DFT results

Formula; Symmetry; Case; Method; Remark; Result
dissociative electron attachment to gas-phase WCl₂(OH) producing WCl₂⁻ and OH; -; -; ωB97M-V//ωB97X-D3(BJ); "not checked against measurements; a ground state's spin is unsure"; thermodynamic threshold energy at 0 K 2.70 eV
elementary step SiH₂CH₃* + * → CH₃* + SiH₂* on Si-terminated NiSi₂(111); -; -; rev-vdW-DF2; not checked against measurements; reaction energy relative to isolated adsorbed species, without coadsorbate interactions -0.07 eV
Al(Me-amd)(C₂H₅)* → Al(Me-amd)* + C₂H₅* on the Al/Sc-terminated Al₃Sc(111) surface; -; Me-amd: N,N'-dimethylacetamidinate; harmonic transition-state theory on rev-vdW-DF2; this method missed its lab check on barriers; "log10 k_f(200 °C) in s⁻¹ 1.4; log10 k_f(300 °C) in s⁻¹ 3.5; log10 k_f(400 °C) in s⁻¹ 4.9; log10 of the reverse reaction rate per site in s⁻¹ at unit coverages and 300 °C 7.8"
Ru (ruthenium); P6₃/mmc, No. 194; unsupported (0001) film with a thickness of 2.35 nm, made, 11 atomic layers, 300 K, current along [1-100]; PBEsol + non-self-consistent spin-orbit coupling on rescaled r2SCAN geometries; not checked against measurements; "Sharvin conductance per unit width with E_F shifted by -0.2 eV 44.0 G₀/nm; Sharvin conductance per unit width with E_F shifted by -0.1 eV 43.7 G₀/nm; Sharvin conductance per unit width with E_F shifted by +0.1 eV 47.1 G₀/nm; Sharvin conductance per unit width with E_F shifted by +0.2 eV 47.7 G₀/nm"
amorphous In-Zn oxide (In:Zn = 1:1); -; O atom (neighbours Zn at 1.90 Å (which has 4 O), Zn at 2.04 Å (4 O), In at 2.11 Å (6 O), In at 2.21 Å (6 O)), defect-free, quenched sample 1, 1 eV broadening, energy scale calibrated to ZnO's measured peak; r2SCAN with half a core hole; "not checked against measurements; a learned potential made the glass"; "O K-edge XAS peak cross-section (1st of 2 peaks) 0.84 Mb; σ_peak (O K-edge, 2nd of 2 peaks) 1.11 Mb"
antipolar orthorhombic (Pbca) ZrO2 with Ni on 3.12% of the cation sites and compensating vacancies on 1.56% of the O sites; -; stress-free, one quasi-random Zr31NiO63 cell; PBEsol; not checked against measurements; energy difference from the polar Pca2_1 phase, E − E(Pca2_1) -2.4 meV per formula unit
a-In–Ga–Zn–O with cation ratio In:Ga:Zn = 1:1:4; -; "Zn atom (bonded to 4 O; 3.57 Å from the defect) at an O vacancy holding one H (charge -1; as H on metal; the missing O was bonded to 1 In, 1 Ga and 1 Zn; nearest metals Ga at 2.0 Å, In at 2.1 Å, Zn at 2.4 Å, In at 3.2 Å and Zn at 3.5 Å)"; HSE06 on r2SCAN geometries; "such values missed their lab check; a learned potential made the glass; it may ionize in a larger cell; metals trap two of the electrons, and in HSE06 such forms are almost never as stable as charge +1"; QCC C_Q for Zn-67 -9.6 MHz
amorphous indium gallium oxide with an atomic In:Ga ratio of 3:1; -; "O atom (bonded to 3 In and 1 Ga; 3.01 Å from the defect) at interstitial H (charge +1; as a hydroxyl; nearest metals In at 2.5 Å, In at 2.7 Å, In at 2.7 Å, Ga at 2.8 Å and Ga at 2.9 Å)"; r2SCAN; "such values missed their lab check; a learned potential made the glass; includes a lasting rearrangement of the glass"; "electric quadrupole coupling constant C_Q of the O-17 nucleus 2.72 MHz; EFG asymmetry parameter η 0.68"
Al₂O₃ (alumina); -; O primary knock-on atom (PKA), corundum structure, bonded to 4 Al, 190-atom cell at 0 K, kicked along [-0.2 -0.8 1 -0.17], 61° from pointing at a bonded neighbour, on a line that passes 0.9 Å from the Al atom 3.1 Å ahead, one trajectory after a recoil of 24.8 eV; r2SCAN molecular dynamics; -; "t(E_pot,max) 47.2 fs; PKA displacement at the potential energy maximum 2.57 angstrom; minimum Al–Al pair separation r_min attained in the simulation box 2.37 angstrom; d_min(Al–O) reached in the cell 1.47 angstrom; minimum O–O pair separation r_min attained in the simulation box 1.34 angstrom"
wurtzite Al0.67Sc0.33N with In on 16.7% of the cation sites; -; stress-free, one quasi-random Al24Sc16In8N48 cell, uniform polarization reversal through the layered hexagonal structure; LDA; not checked against measurements; "energy barrier to polarisation reversal, ΔE_b 89.4 meV per formula unit; end-point energy difference of the switching path (final minus initial) at fixed dopant arrangement 2.9 meV per formula unit; half of the polarisation reversal 2P_s along the c-axis 109.6 μC/cm²"
loss of one I atom from adsorbed AlClI to the Al/Co-terminated CoAl(110) surface, leaving AlCl* and I*; -; -; rev-vdW-DF2; -; "breaking Al-I bond distance at the TS 4.29 angstrom; modulus of the imaginary harmonic frequency of the transition structure on a rigid slab 40 1/cm; net charge on the adsorbate at the saddle point (Bader partitioning) 0.41 e; ZPE(TS) − ZPE(reactant state) -0.01 eV"
one tin atom incorporated on the silicon sublattice in the outermost plane of the silicon-terminated (10-12) face of NbSi₂; -; -; BEEF-vdW on rescaled rev-vdW-DF2 geometries; the same calculation in rev-vdW-DF2 missed its lab check on pure metals; "impurity formation energy E_form for Sn in place of Si, relative to the elemental solids α-Sn and Si -0.08 eV; energy of segregation from the corresponding site 4.1 Å deep to this site (negative if favorable) -1.73 eV"
a-Si:H (10% H, H₁₂Si₁₀₈ cell); -; one NO molecule, at one cell's lowest site, centred 2.53 Å from the nearest atom of the undisturbed glass, closest contact N to Si 2.02 Å; PBE0-D3(BJ) on r2SCAN+rVV10 geometries; "not checked against measurements; a learned potential made the glass; the search can miss sites where the gas takes an electron or reacts; for the intact gas, which may also react with the glass; the gas is partly an ion, which semilocal DFT favours"; solution energy (relative to the free gas, negative if bound) 0.11 eV
antisite silicon on the nickel sublattice of NiSi at 0.3 Å depth from the Ni/Si-terminated (111) surface; -; axes b < a < c; rev-vdW-DF2; -; "h_Si above the clean-surface top atomic plane 0.06 angstrom; shift of Si from its lattice site 0.44 angstrom; distance between Si and its nearest Si neighbour 2.40 angstrom; d_min(Si–Ni) 2.58 angstrom; Bader charge of the silicon atom 0.01 e; maximum host-atom displacement 0.41 angstrom"
Mo on W's site beside an adatom of H in free-standing monolayer 2H-WS2; -; -; rev-vdW-DF2; "a lower bound, as the guest's own compounds aren't counted; not checked against measurements"; "neutral-state formation energy ΔH_f (W-rich limit, Mo in equilibrium with bcc Mo and H with H₂ gas) 1.50 eV; neutral-state formation energy ΔH_f (S-rich limit, Mo in equilibrium with bcc Mo and H with H₂ gas) -0.99 eV"
gas-phase reaction NbO(NMe2)3 → Nb(O)H(NMe2)2 + MeN=CH2; -; -; ωB97M(2)//PBE0-D3(BJ); not checked against measurements; reaction enthalpy ΔH_r at T = 298 K 183.3 kJ/mol
anatase-phase TiO₂ with 1 Ti replaced by Y and 1 O replaced by Cl in a cell of 16 formula units; -; lowest arrangement found, stress-free, space group Pm, the ideal anatase cell's axes a ≤ b; r2SCAN+rVV10; not checked against measurements; "lattice parameter along the a axis 3.803 angstrom; cell parameter along the b axis 3.835 angstrom; cell length c 9.727 angstrom; V per formula unit 35.46 Å^3; largest absolute difference between a cell angle and 90° 0.6 deg"
a-In–Ga–Zn–O with cation ratio In:Ga:Zn = 1:2:1; -; "O atom (bonded to 1 In, 2 Ga and 1 Zn; 3.22 Å from the defect) at an O vacancy (charge +2; the missing O was bonded to 1 Ga and 3 Zn; nearest metals Zn at 2.2 Å, Zn at 2.4 Å, Ga at 2.7 Å, Zn at 2.9 Å and In at 3.5 Å)"; r2SCAN; "such values missed their lab check; a learned potential made the glass"; "electric quadrupole coupling constant C_Q of the O-17 nucleus 1.53 MHz; EFG asymmetry parameter η 0.14"
m-hafnium oxide; -; Nb replacing Hf; r2SCAN with HSE06 band edges; "a charge may not be stable; this method missed its lab check"; lowest charge state that is stable -2 e
SrTiO₃ (perovskite, 4 f.u. cell, 1 Zr in place of Ti); -; (001) film at +3% biaxial strain, space group P1, pseudocubic axes a ≤ b, single domain at 0 K and fixed strain; LDA; "the same calculation in r2SCAN+rVV10 missed its lab check; a very soft mode makes the permittivity uncertain normal to the film; for one orientation of the dopants; the cell is polar, so this may be a frozen ferroelectric's response; omits the quantum motion that keeps real SrTiO3 non-polar"; "average static dielectric constant 68.1; out-of-plane static dielectric constant 102; a-axis static dielectric constant 50.1; b-axis static dielectric constant 52.7; static ε_r along c 102"
2-butyne adsorbed on α-cristobalite SiO2(101) with 4.9 single silanols per nm²; -; coverage 0.61 per nm², intact; HSE06-D3//r2SCAN+rVV10; the same calculation in r2SCAN+rVV10 missed its lab check; energy of adsorption, negative when adsorption is favorable -0.63 eV
GaN (P63mc) with O on 2.78% of the N sites (1.2×10²¹ cm⁻³); -; periodic array of neutral dopants, at the undoped r2SCAN lattice, no spin-orbit coupling; LAK on r2SCAN geometries; the same calculation in HSE06 missed its lab check; "Burstein–Moss shift of the undoped host at the same electron concentration in the rigid-band approximation 1.488 eV; optical effective mass of the undoped host in the rigid-band approximation at the same electron concentration 0.460 m0; unscreened plasma frequency ħω_p (rigid-band model of the undoped host, same electron density) 1.91 eV"
amorphous indium gallium oxide with an atomic In:Ga ratio of 1:1; -; "O atom (bonded to 1 In and 2 Ga; to 3 Ga without the defect; 2.11 Å from the defect) at an O vacancy holding one H (charge +1; as H on metal; the missing O was bonded to 2 In and 1 Ga; nearest metals In at 1.8 Å, In at 2.0 Å, Ga at 2.8 Å, In at 3.6 Å and Ga at 3.7 Å)"; LAK on r2SCAN geometries; "such values missed their lab check; a learned potential made the glass; includes a lasting rearrangement of the glass"; electric quadrupole coupling constant C_Q of the O-17 nucleus 5.16 MHz
4H-silicon carbide; -; S replacing Si, on the quasi-cubic site of Si, net spin 0 μB at charge 0 and 1 μB at charge -1, in a metastable form at charge 0; DD-r2SCAN; such values missed their lab check; "E(q = 0, R_eq of q = -1) − E(q = 0, R_eq of q = 0) 0.54 eV; electron–phonon coupling strength (Huang–Rhys factor) in charge state 0, from the geometry of charge state -1 6.8; effective phonon energy ħΩ in charge state 0, along the 0/-1 configuration coordinate 76 meV; E(q = -1, R_eq of q = 0) − E(q = -1, R_eq of q = -1) 0.50 eV; electron–phonon coupling strength (Huang–Rhys factor) in charge state -1, from the geometry of charge state 0 6.8; effective phonon energy ħΩ in charge state -1, along the 0/-1 configuration coordinate 68 meV"
gas-phase reaction Al(OtBu)3 → Al(OtBu)2 + OtBu; -; -; ωB97M(2)//PBE0-D3(BJ); not checked against measurements; bond strength as the dissociation enthalpy at T = 298 K 491.7 kJ/mol
pristine (11-20) facet of AlN; -; reaction GaCH3(g) → GaCH3* (adsorption of a growth species), 1.07 nm² cell; r2SCAN+rVV10; charges from the smooth valence density; "Bader charge of the adsorbed Ga atom 0.47 e; Bader charge of the adsorbed C atom -0.75 e"
gaseous Zr; -; name: zirconium atom; ωB97M-V//ωB97X-D3(BJ); "not checked against measurements; an atom's spin-orbit lowering may be too small"; IP_ad 6.56 eV
single gas-phase pair of neutral Sr and I atoms; -; lowest electronic state found, positive if the I end is positive; scalar-relativistic r2SCAN; -; "net electric dipole at a pair distance of 0.35 Å -0.85 D; net electric dipole at a pair distance of 0.4 Å 0.77 D; net electric dipole at a pair distance of 0.45 Å -0.05 D; net electric dipole at a pair distance of 0.5 Å -2.87 D; net electric dipole at a pair distance of 0.6 Å -2.77 D; net electric dipole at a pair distance of 0.7 Å -2.51 D"
gaseous NbI3; -; name: niobium triiodide; ωB97M-V//ωB97X-D3(BJ); -; "cation relaxation energy (E_relaxed − E_neutral geometry) -0.09 eV; anion energy change on optimisation from the neutral molecule's geometry -0.31 eV"
the gas-phase ion-pair formation e⁻ + Ir(OH)2 → Ir(OH)⁺ + OH⁻ + e⁻; -; -; ωB97M-V//ωB97X-D3(BJ); "not checked against measurements; a ground state's spin is unsure; spin-contaminated"; thermodynamic threshold energy at 0 K 10.91 eV
germanium-I; -; B–P defect pair (B_Ge–P_Ge), at the measured lattice, charge 0, atom: P with 1 B at 2.06 Å and 3 Ge at 2.45 Å, part of the defect; HSE06 ΔSCF on r2SCAN geometries; "such values missed their lab check, which had only other elements; one k-point can split like atoms by about 0.3 eV"; P 2p core-level binding energy shift relative to substitutional P on the Ge site in charge state +1 -0.14 eV
gaseous SiH3(NEtMe); -; name: (ethylmethylamino)silane; ωB97M-V without VV10//ωB97X-D3(BJ); -; μ 1.14 D